Calculated properties

W(110) (clean surface), reaction C11H19O2* + H2 → Hthd + H* at a full inhibitor layer of 2,2,6,6-tetramethyl-3,5-heptanedione (enol) (bound by Hthd → C11H19O2* + ½ H2; 1.3 per nm²), 1.48 nm² cell; optB88-vdW//r2SCAN+rVV10 (remark: r2SCAN+rVV10 missed its lab check on layers' densities and losses); energy barrier with respect to the adsorbed state: 0.81 eV; energy of the transition state with respect to the separated reactants: 0.68 eV; largest barrier from a minimum on the path itself: 1.86 eV; reaction energy with the products still adsorbed, referenced to the separated reactants: 0.22 eV; E(separated products) − E(separated reactants): 2.74 eV; ΔE<sub>des</sub> (gaseous product): 2.51 eV
bare Co(0001), reaction HfCp2Me2 → Hf(C5H5)2Me* + Me* (HfCp2Me2 = bis(cyclopentadienyl)dimethylhafnium), 0.84 nm² cell; RPBE//r2SCAN+rVV10 (remark: r2SCAN+rVV10 missed its lab check on barriers; an approximate top, which may be no true saddle; crowded by its periodic images); energy barrier with respect to the adsorbed state: 1.11 eV; energy of the transition state with respect to the separated reactants: 1.63 eV
Pt(111) (clean surface), reaction Ru(acac)2(CO)2 → Ru(acac)(CO)2* + acac* (Ru(acac)2(CO)2 = bis(acetylacetonato)dicarbonylruthenium), 1.67 nm² cell; RPBE//r2SCAN+rVV10 (remark: r2SCAN+rVV10 missed its lab check on barriers; a higher saddle may lie on the way; its electronic state is in doubt; the adsorbed molecule has a nearly broken bond; the saddle may be that of another motion); energy barrier with respect to the adsorbed state: 0.91 eV
Si<sub>0.5</sub>Ge<sub>0.5</sub>(100)-2×1 surface with one hydrogen atom bonded to each end of every dimer, reaction Ge-H* + RuCp2 → Ge-Ru(C5H5)* + CpH (RuCp2 = bis(cyclopentadienyl)ruthenium), 1.22 nm² cell; rev-vdW-DF2//r2SCAN+rVV10 (remark: r2SCAN+rVV10 missed its lab check on barriers; one random arrangement of the alloy); energy barrier with respect to the adsorbed state: 1.70 eV; energy of the transition state with respect to the separated reactants: 1.18 eV
clean a-Al<sub>2</sub>O<sub>3</sub> surface, reaction [C6H5N]H* + Ru(EtCp)2 → [C6H5N]Ru(EtCp)* + EtCpH (Ru(EtCp)2 = bis(ethylcyclopentadienyl)ruthenium) at a full inhibitor layer of aniline (bound by aniline → C6H6N* + H*; 2.7 per nm²), less one molecule per cell,, 1.11 nm² cell; ωB97M-V//r2SCAN+rVV10 (remark: not checked against measurements; crowded by its periodic images; one patch of a glass that a learned potential made); energy barrier with respect to the adsorbed state: 4.28 eV
Si(100)-(2×1) with one Si–OH and one Si–H per dimer and all Si–OH sites along the same edge of the row, reaction O-H* + MoCl5 → O-MoCl4* + HCl, 1.18 nm² cell; HSE06-D3(BJ)//r2SCAN+rVV10 (remark: r2SCAN+rVV10 missed its lab check on barriers; a lower, reacted state exists; includes a surface proton's move; other bonds change too); energy barrier with respect to the adsorbed state: 0.76 eV
aminated monoclinic HfO2(001), with 3.8 bridging NH2 and 3.8 bridging OH per nm², reaction MoCl5 → MoCl4* + Cl*, 1.06 nm² cell; rev-vdW-DF2//r2SCAN+rVV10 (remark: r2SCAN+rVV10 missed its lab check on barriers; a higher saddle may lie on the way; an unconfirmed saddle; the adsorbed molecule has a nearly broken bond; the saddle may be that of another motion; the slab has a lower form); energy barrier with respect to the adsorbed state: 0.11 eV
CoSi<sub>2</sub>(111) (bare, Si-Co-Si termination), reaction MoCl5 → MoCl4* + Cl* at a full inhibitor layer of aniline (bound by aniline → C6H6N* + H*; 3.6 per nm²), 1.10 nm² cell; r2SCAN+rVV10 (remark: not checked against measurements; an unconfirmed saddle; the adsorbed precursor is ionized, so this holds only at about one per cell); energy barrier with respect to the adsorbed state: 0.30 eV
hydroxylated monoclinic ZrO2(-111), with 4.5 bridging OH per nm², carrying the product of Ru(dmbd)(CO)3 → Ru(dmbd)(CO)2* + CO, reaction Ru(dmbd)(CO)2* + H2 → RuH(CO)2(dmbd·H)*, 1.33 nm² cell; optB88-vdW//r2SCAN+rVV10 (remark: not checked against measurements; an unconfirmed saddle); energy barrier with respect to the adsorbed state: 1.40 eV; energy of the transition state with respect to the separated reactants: 1.20 eV
bare Mo(110), reaction C2H5O* → C2H5* + O* at a full inhibitor layer of ethanol (bound by EtOH → C2H5O* + ½ H2; 5.9 per nm²), 1.54 nm² cell; r2SCAN+rVV10 (remark: this method missed its lab check on layers' densities and losses; the reference surface relaxed to a lower form; the top and products are at different molecules of the layer); energy barrier to reaction: 0.86 eV
Ru(0001) with 1 ML of H in fcc hollow sites, reaction Ru(dmbd)(CO)3 → Ru(dmbd)(CO)2* + CO* (Ru(dmbd)(CO)3 = tricarbonyl(2,3-dimethylbutadiene)ruthenium), 1.01 nm² cell; optB88-vdW//r2SCAN+rVV10 (remark: r2SCAN+rVV10 missed its lab check on barriers; the saddle may be that of another motion); energy barrier with respect to the adsorbed state: 0.96 eV; energy of the transition state with respect to the separated reactants: 0.23 eV
clean c-TaN(100), distorted, reaction HfCp2Cl2 → Hf(C5H5)Cl2* + C5H5* (HfCp2Cl2 = dichlorobis(cyclopentadienyl)hafnium), 1.54 nm² cell; optB88-vdW//r2SCAN+rVV10 (remark: r2SCAN+rVV10 missed its lab check on barriers; a higher saddle may lie on the way; a structure isn't fully relaxed; its electronic state is in doubt; the ideal slab's distortion is peculiar to this cell; the saddle covers only part of the step); energy barrier with respect to the adsorbed state: 0.44 eV; energy of the transition state with respect to the separated reactants: -1.99 eV
Cu(111) (clean surface), reaction C8H18O3P* + H2O → OctPO3H2 + OH* at a full inhibitor layer of octylphosphonic acid (bound by OctPO3H2 → PC8H18O3* + ½ H2; 5.4 per nm²), 1.48 nm² cell; rev-vdW-DF2//r2SCAN+rVV10 (remark: r2SCAN+rVV10 missed its lab check on layers' densities and losses; a higher saddle may lie on the way; an unconfirmed saddle; includes a rearrangement of the surface; other bonds change too); energy barrier with respect to the adsorbed state: 0.62 eV
clean (100) surface of TiN, reaction [C2H5S]* + Ru(tmm)(CO)3 → [C2H5S]Ru(tmm)(CO)2* + CO (Ru(tmm)(CO)3 = tricarbonyl(trimethylenemethane)ruthenium) at a full inhibitor layer of diethyl sulfide (bound by Et2S → C2H5S* + C2H5*; 2.2 per nm²), 1.78 nm² cell; rev-vdW-DF2//r2SCAN+rVV10 (remark: not checked against measurements; a higher saddle may lie on the way; an unconfirmed saddle; its electronic state is in doubt); energy barrier with respect to the adsorbed state: 1.80 eV
amorphous InGaZnO<sub>4</sub> surface with an OH density of 6.9 nm⁻², reaction MoOCl4 → MoOCl3* + Cl*, 1.16 nm² cell; ωB97M-V//r2SCAN+rVV10 (remark: r2SCAN+rVV10 missed its lab check on barriers; a higher saddle may lie on the way; includes a rearrangement of the surface; one patch of a glass that a learned potential made; other bonds change too; the adsorbed molecule has a nearly broken bond; the slab has a lower form); energy barrier with respect to the adsorbed state: 0.57 eV
wurtzite-type CoO(0001) surface with a bridging OH coverage of 5.7 nm⁻² (model of the native oxide of Co), reaction C4H9S* + H2O → BuSH + OH* at a full inhibitor layer of butanethiol (bound by BuSH + OH* → C4H9S* + H2O; 5.7 per nm²), 1.40 nm² cell; HSE06-D3(BJ)//r2SCAN+rVV10 (remark: r2SCAN+rVV10 missed its lab check on layers' densities and losses; includes a rearrangement of the surface); energy barrier with respect to the adsorbed state: 0.40 eV